First-principles data

Q: What does LDA give for the neutral point defect V(In) (site 1 of 3) in ordered In0.375Ga0.625P0.875As0.125 (space group No. 25) (32-atom supercell) (remark: doubtful)?
A: The total magnetic moment per cell is 0.001 μ_B and the maximum local spin moment is 0.000 μ_B.

Q: What does r2SCAN give for the neutral point defect V(Hf) in AlPt2Hf2Sb (space group No. 43) (24-atom supercell) (remark: doubtful: the moment doesn't fit the electron count, so bands are partly filled on this k-mesh)?
A: The total magnetic moment per cell is 1.004 μ_B and the maximum local spin moment is 0.060 μ_B.

Q: What does PBEsol give for a neutral N vacancy (site 4 of 8) in In3GaAl4N8 (space group P3m1) (48-atom cell)?
A: The total magnetic moment per cell is 0.994 μ_B and the maximum local spin moment is 0.058 μ_B.

Task: estimate the r2SCAN+rVV10 result for the point defect B(Si) in In2Na2SiS6 (space group No. 9) (1-in-4 replacement).
Answer: total magnetic moment per cell 1 μ_B and maximum local spin moment 0.267 μ_B